DFT results

Rb2WF4Cl2 (C2/m), (010) surface, 9.2 Å film by HSE06 → calculated electronic band gap 0.26 eV
scheelite-type caesium pertechnetate(001) surface, t$_{film}$ = 3.5 Å by HLE16 → calculated minimum direct band gap 3.651 eV
Al$_{4}$GaN$_{3}$As$_{2}$ (P1, no. 1) by LDA (remark: doubtful) → orientationally averaged effective hole mass (harmonic average) 1.490 m0
TaSn4S7Se3 (P3m1) by rev-vdW-DF2 → density of states within about 0.4 eV of the Fermi energy 0.179 states/eV per atom
FePdNi3 (P-1) by r²SCAN-L → magnetic moment per atom 1.04 μB per atom
TiPt (Pnma), (010) surface, 8.9 Å film by PBEsol → surface formation energy 2.25 J/m²
Ti$_{4}$NiAl$_{7}$ (Immm, no. 71) by PBEsol → ΔH$_{f}$ -0.46 eV per atom
WRhPt14 (P4/mmm), neutral W-on-Pt antisite (site 4 of 5), 32-atom cell, from the pure elements by r²SCAN+SOC (remark: doubtful: it includes the strain energy of another functional's geometry) → formation energy -1.17 eV